Q: What does HSE06 give for Ta on Hf's site next to interstitial N in monoclinic HfO2 (P21/c) (charge -3, spin 1/2, about C1 symmetry, nucleus: Hf with 7 O at 2.06 to 2.20 Å, 3.38 Å from the atom with the most spin) (remark: hardly checked against measurements for such a metal; the isotropic part lacks core polarization)?
A: The ¹⁷⁷Hf isotropic hyperfine parameter a_iso is 9.62 MHz and the axial part (A∥ − A_iso)/2 of the ¹⁷⁷Hf hyperfine tensor is 0.43 MHz.

Q: What does r2SCAN give for vacancy-compensated Al-doped Pca2₁ Hf₀.₇₅Zr₀.₂₅O₂, Al on 6.25% of cation sites and vacancies on 1.56% of O sites (stress-free, one quasi-random Hf23Zr7Al2O63 cell, uniform polarization reversal with oxygen crossing the cation planes, through Pbcm) (remark: not checked against measurements)?
A: The barrier height for polarization switching is 161.4 meV per formula unit, the E_reversed − E_initial (dopants fixed in place) is 10.4 meV per formula unit and the spontaneous polarisation along c, taken as half the switched charge is 74.0 μC cm⁻².

Task: estimate the LAK on r²SCAN geometries result for a Zn atom (neighbours O at 1.90, 1.98 and 2.00 Å; nearest metal Zn at 2.80 Å; 1.89 Å from the defect) with the most spin in its sphere at an O vacancy with one H 2.7 Å away (charge 0; as H on metal; the missing O was bonded to 1 In and 3 Zn; the metals nearest to the vacant site are Zn at 1.9 Å, Zn at 2.0 Å, In at 2.2 Å, Zn at 2.2 Å and Zn at 3.1 Å) in amorphous In-Ga-Zn oxide (In:Ga:Zn = 5:1:6) (remark: a learned potential made the glass; it may ionize in a larger cell; this form is never the stable one in HSE06).
Answer: Ns↑ − Ns↓ in the atom's PAW sphere 0.060 electrons, atomic p spin population (PAW sphere) 0.049 electrons and d contribution to the atomic spin moment inside the PAW sphere 0.005 electrons

Task: estimate the HSE06 on r²SCAN geometries result for ZnO (P63mc) with V on 2.78% of the Zn sites (1.2×10²¹ cm⁻³) (periodic array of neutral dopants, at the undoped r2SCAN lattice, no spin-orbit coupling) (remark: not checked against measurements).
Answer: electron Fermi energy (EF − Ec) with the donors replaced by host atoms and their electrons compensated by jellium 1.214 eV

Q: What does harmonic transition-state theory on optB88-vdW//rev-vdW-DF2 give for the reaction Ni(EtCp)2* → Ni(cyclo[C(CHCH3)CHCHCHCH])(EtCp)* + H* on Ni(111) (remark: the same calculation in rev-vdW-DF2 missed its lab check on barriers; an adsorbate's ring lies on the surface, and has nearly left its metal)?
A: The log10 of the site-normalized backward rate constant in s⁻¹ at unit coverages, 300 °C is -4.4.

Task: estimate the r²SCAN+rVV10 result for Ti (single atom) / free-standing pristine 1L 1H-MoSe₂ (remark: not checked against measurements; the saddle is unconfirmed; a trap on the path costs more to leave; the highest hop lies on one face, not in the crossing; assumes that the spin changes freely).
Answer: energy barrier for passing through the monolayer from the landing site 0.57 eV

Q: What does r²SCAN with half a core hole give for an O atom (neighbours Zn at 1.90 Å (which has 4 O), Zn at 1.91 Å (4 O), Zn at 1.94 Å (4 O), Zn at 2.36 Å (5 O)) in indium zinc oxide (amorphous, 1 In per 1 Zn) (defect-free, quenched sample 5, 1 eV broadening, energy scale calibrated to ZnO's measured peak) (remark: such values missed their lab check; a learned potential made the glass)?
A: The oxygen K-edge photoabsorption onset (defined by σ reaching 0.25 Mb) is 531.96 eV, the E_centroid (O K-edge XAS, 528–548 eV) is 538.98 eV, the energy position of peak 1 of 4 in the O K-edge X-ray absorption near-edge structure is 534.8 eV, the hν at the 2nd of 4 O K-edge absorption maxima is 538.3 eV, the O K-edge absorption peak energy (3rd of 4 peaks) is 540.9 eV and the location of the 4th of 4 maxima in the O K-edge absorption cross-section is 544.5 eV.

Q: What does r²SCAN+rVV10 give for Si₂Cl₆ on the (101) face of fluorinated anatase TiO₂ with 5.2 terminal F and 5.2 bridging F per nm² (coverage 0.86 per nm², intact)?
A: The net atoms-in-molecules (Bader) charge on the adsorbate is 0.05 e and the adsorption-induced vacuum level shift is 0.01 eV.

Q: What does r2SCAN give for P_Al at the RuAl(110)/α-quartz SiO₂(0001) coincidence interface with O-terminated SiO₂ (substituting for Al 2.8 Å from the interface plane, one solute atom per 1.26 nm², matched at 10:6 surface cells, rotated by 0°, SiO2 strained by 1.1% and -1%) (remark: not checked against measurements; an idealized interface, with no sites tried inside the SiO2; the partner has distorted; may not be fully relaxed; the host has moments that may be an artifact; the interface was relaxed in a higher electronic state)?
A: The solute segregation energy, referenced to a substitutional site in bulk RuAl (negative values favour segregation) is -0.02 eV.

Q: What does RPBE on rescaled r²SCAN geometries give for the Mn-H pair (Mn on Mo's site and interstitial H) in Mo (Im-3m) (108-site supercell) (remark: not checked against measurements; the functionals find different magnetic states)?
A: The binding energy of the lowest-energy configuration found (positive = attractive) is 0.264 eV.

Task: estimate the PBEsol on r²SCAN geometries result for interstitial Rh in amorphous As₂Se₃ (Fermi level at mid-gap) (remark: the same calculation in r2SCAN missed its lab check; a learned potential made the glass; no lower charge was tried; the guest binds to a flaw of the glass in some cells).
Answer: thermodynamically stable charge state -1 e

Task: estimate the r²SCAN with HSE06 band edges result for a silver-on-boron substitution (AgB) in cubic boron monoarsenide (F-43m) (in the growth that favours it most, with chemical potentials relative to the elements of 0 eV for Ag and -0.24 eV for B) (remark: not checked against measurements).
Answer: E_f(q = 0, EF = E_VBM) 3.96 eV, E_f(q = -1, EF = E_VBM) 4.91 eV, E_f(q = -2, EF = E_VBM) 6.46 eV and midgap formation energy 3.96 eV

Task: estimate the DD-PBE0 result for oxygen vacancy in amorphous In–Ga–Zn–O (In:Ga:Zn = 2:1:3) (remark: a learned potential made the glass; not checked against measurements).
Answer: σ of the lowest one-hop vacancy barrier over sites, charge +2 0.35 eV

Q: What does r²SCAN + harmonic transition-state theory give for near-interface V_O, SiO₂ on the polar faces of Al₀.₂₅Ga₀.₇₅N (1.0 Å into the amorphous SiO2 from interface 1, the metal face, (0001), of Al0.25Ga0.75N against SiO2, total charge +2, reaction: H in the O vacancy + H on a nearby anion → the vacancy + H2) (remark: one path at one site in one model; the H2 is bound to the site; only H's modes are counted, with one too many at the saddle; no tunnelling; not checked against measurements)?
A: The H/D KIE for the forward step at 125 °C is 1.5 and the H/D KIE for the forward step at 400 °C is 1.1.

Task: estimate the HSE06 result for the carbon-arsenic pair (Cᵢ–As_C) in diamond (carbon) (charge 0, spin 1/2, about Cs symmetry, nucleus: C with 4 C at 1.45 to 1.59 Å, 2.27 Å from the atom with the most spin, mean of 2 alike) (remark: its atoms moved far from the named sites).
Answer: A_iso(¹³C) 30.6 MHz, b(¹³C) (where A∥ = a + 2b) 3.48 MHz, integrated spin magnetization in the atom's Voronoi volume 0.028 electrons, Ns↑ − Ns↓ in the atom's PAW sphere 0.004 electrons and PAW-sphere p spin population of the atom 0.015 electrons

Task: estimate the r²SCAN+rVV10 result for the band of the N-H stretch of weakly hydrogen-bonded NH bonded to two Si (one mode per cell) at the reacting site after the step N-H* + Hf(NMe2)4 → N-Hf(NMe2)3* + HNMe2 on amorphous Si₃N₄ slab bearing 4.3 NH₂ and 4.3 NH per square nanometer of surface (1.2 nm² cell) (remark: not checked against measurements; one small patch, and a learned potential made the glass; the product may have lower forms).
Answer: out-of-plane IR intensity per cell 16 km/mol

Task: estimate the PBEsol result for InAs (indium monoarsenide) (F-43m) (in tension along [211], other stresses relaxed) (remark: the same calculation in r2SCAN missed its lab check).
Answer: theoretical tensile strength, taken at the first true-stress peak 10.2 GPa

Q: What does LAK on r²SCAN geometries give for an O atom (bonded to 4 In; 2.90 Å from the defect) at an O vacancy (charge +2; the missing O was bonded to 3 In; nearest metals In at 2.3 Å, In at 2.3 Å, In at 2.6 Å, In at 3.0 Å and In at 3.5 Å) in In₂O₃ (amorphous) (remark: such values missed their lab check; a learned potential made the glass; includes a lasting rearrangement of the glass)?
A: The ¹⁷O QCC (C_Q) is -2.65 MHz.

Q: What does r²SCAN+rVV10 give for a parallel bilayer of H-WTe2 on SnS2 in AbC BcB stacking (sites lettered from the bottom, anions in capitals, strained to a common lattice) (remark: not checked against measurements; rough, as the gap is nearly or fully closed)?
A: The energy relative to AbC AbA stacking is -12.84 meV per unit cell, the interlayer distance between facing atomic planes is 3.273 Å, the ΔV (top vacuum − bottom vacuum) is 174.5 mV, the frequency of the shearing vibration between rigid layers is 17.5 1/cm, the out-of-plane rigid-layer mode frequency is 28.2 1/cm and the interlayer charge transfer (electrons moved from the lower to the upper layer) is -6.50 ×10¹² cm⁻².

Q: What does r2SCAN give for platinum diffusion by exchange with a vacancy in NbSi₂ (niobium disilicide) (P6₂22) (on Nb's site, paired with a vacancy of Nb) (remark: not checked against measurements; an upper bound; activation energies built on it missed their lab check)?
A: The activation energy for migration in the [001] direction is 4.92 eV, the Em (3D), upper bound is 5.17 eV and the highest transition-state energy among the impurity hops, referenced to the ground-state impurity–vacancy complex is 3.72 eV.

Q: What does r2SCAN give for the Rh-F complex formed by replacing two Cu atoms with one Rh and one F in Cu (copper) (Fm-3m) (108-site supercell) (remark: not checked against measurements; only an order of magnitude, with no vibrational entropy)?
A: The log₁₀ K_pair at 100 °C (dilute-limit equilibrium ratio of pair concentration to the product of isolated-solute concentrations, all per host atom) is 0.6 and the log₁₀ K_pair at 400 °C (dilute-limit equilibrium ratio of pair concentration to the product of isolated-solute concentrations, all per host atom) is 0.5.

Q: What does r2SCAN give for interstitial O in amorphous InGaZnO4 (at a site where it rests at charge 0 as a peroxide ion, with O bonded to Ga at 1.98 Å, Zn at 2.23 Å, In at 2.25 Å, and O bonded to Ga at 1.97 Å, Zn at 2.43 Å, Fermi level at the conduction band minimum, against ½O2) (remark: a learned potential made the glass; not checked against measurements, and a related check on crystals missed; one site in one model; the holes would rather be in the valence band)?
A: The formation energy in charge state 0 is 1.05 eV.

Q: What does LAK on r²SCAN geometries give for an O atom (bonded to 2 Ga and 1 Zn; to 2 Ga and 2 Zn without the defect; 2.67 Å from the defect) at interstitial H (charge -1; as a hydroxyl; nearest metals Zn at 2.5 Å, Zn at 2.6 Å, Ga at 2.7 Å, Zn at 2.7 Å and Ga at 2.7 Å) in gallium zinc oxide (amorphous, 1 Ga per 2 Zn) (remark: such values missed their lab check; a learned potential made the glass; metals trap two of the electrons, and in HSE06 such forms are almost never as stable as charge +1; includes a lasting rearrangement of the glass)?
A: The ¹⁷O QCC (C_Q) is -4.36 MHz.

Task: estimate the HISS result for a platinum-on-zirconium substitution (PtZr) in monoclinic zirconium(IV) oxide (net spin 0 μB at charge 0 and 1 μB at charge -1) (remark: one charge is never the lowest (negative U); from an extrapolated curve; such barriers missed their lab check, and real ones can be far lower).
Answer: classical thermal barrier for electron capture from the 1D configuration-coordinate model, starting charge state 0 0.10 eV